{"compound": "LiInI4", "space_group": "P21/c", "method": "r2SCAN+rVV10", "magnetic moment [μB per atom]": 0.00}